Computed values

## Al(N(CH3)2)2I adsorbed on Al/Cu-terminated θ-CuAl2(101)
optB88-vdW//rev-vdW-DF2 results
remark: the same calculation in rev-vdW-DF2 missed its lab check
surface binding energy of the adsorbate, Eb (negative if bound): -2.60 eV
ΔEf (vs. Al(s), CH4(g), NH3(g), HI(g), H2(g)): -0.60 eV

## Mg ad-cluster of 5 atoms on Ti(0001), lowest form found, unreacted with the surface
RPBE results
remark: the same calculation in r2SCAN+rVV10 missed its lab check; a larger cell may hold a lower, longer shape; the slab's magnetism may be an artefact
energy released per atom when isolated adatoms aggregate into the cluster (positive if exothermic): -0.02 eV
adatom detachment energy (one atom, final state an isolated adatom): -0.05 eV
formation energy per atom relative to the bulk metal: -0.28 eV
cohesive energy per atom of the adsorbed cluster, including its bonding to the surface, vs. free atoms (positive = bound): 1.62 eV
energy to split into supported clusters of 3 and 2 atoms: -0.01 eV